CaMn2Si2 [I4/mmm] was studied in r²SCAN, where its bulk modulus K equals 71 GPa.
Pt7Cu [#225] was studied in r²SCAN, where its bulk modulus K equals 261 GPa.
CaYPd2 [#225] was studied in r²SCAN, where its bulk modulus K equals 79 GPa.
Cr4O3F9 [#1] was studied in r2SCAN+U, where its bulk modulus K equals 51 GPa.
Within r²SCAN, Sc3ZrPt2 [#26] is found to have a bulk modulus K of 106 GPa.
Y3RhPd [#2] was studied in r²SCAN, where its bulk modulus K equals 80 GPa.
Within r²SCAN, Li2TeS3 [P21/c] is found to have a bulk modulus K of 26 GPa.
Within r²SCAN, AgPbAsS3 [P21/c] is found to have a bulk modulus K of 33 GPa.
Within r²SCAN, ScPO4·2H2O [P21/c] is found to have a bulk modulus K of 59 GPa.
Sr2CaAg2Al7 [#166] was studied in r²SCAN, where its bulk modulus K equals 63 GPa.
Lu2MoO6 [#15] was studied in r²SCAN, where its bulk modulus K equals 138 GPa.
Within r²SCAN, Y3Mg3RhGa2 [#189] is found to have a bulk modulus K of 69 GPa.
Ti6MoCo [#139] was studied in r²SCAN, where its bulk modulus K equals 122 GPa.
Within r²SCAN, Sc7SiS5 [Cmcm] is found to have a bulk modulus K of 100 GPa.
Ga2AlN3 [#44] was studied in r²SCAN, where its bulk modulus K equals 201 GPa.
Within r²SCAN, Mg3GaSn4 [#47] is found to have a bulk modulus K of 51 GPa.
Sr3CoTa2O9 [#164] was studied in r2SCAN+U, where its bulk modulus K equals 160 GPa.
Sr2Pd3ZnAl4 [#115] was studied in r²SCAN, where its bulk modulus K equals 80 GPa.
AgBO2 [I-42d] was studied in r²SCAN, where its bulk modulus K equals 209 GPa.
Within r²SCAN, CaRuIn4 [#51] is found to have a bulk modulus K of 66 GPa.
Within r²SCAN, Y5ScAl6 [Immm] is found to have a bulk modulus K of 68 GPa.
La3NSe3 [#62] was studied in r2SCAN+rVV10, where its bulk modulus K equals 51 GPa.
Within r²SCAN, Bi2W2O9 [Pbcn] is found to have a bulk modulus K of 68 GPa.
Ca3YS4 [#65] was studied in r²SCAN, where its bulk modulus K equals 70 GPa.
YRhGe [#62] was studied in r²SCAN, where its bulk modulus K equals 127 GPa.
Within r²SCAN, GaMo4S8 [#160] is found to have a bulk modulus K of 98 GPa.
Within r2SCAN+U, KFe2(HSeO3)(SeO3)3 [P2] is found to have a bulk modulus K of 44 GPa.
Within r²SCAN, La2MgP2 [P4/mbm] is found to have a bulk modulus K of 70 GPa.
Within r²SCAN, GdMn4Al8 [#139] is found to have a bulk modulus K of 98 GPa.
Within r²SCAN, Gd4IrIn [#216] is found to have a bulk modulus K of 65 GPa.
La3IrIn [#11] was studied in r²SCAN, where its bulk modulus K equals 42 GPa.
Within r²SCAN, Pt2Sn3 [P63/mmc] is found to have a bulk modulus K of 119 GPa.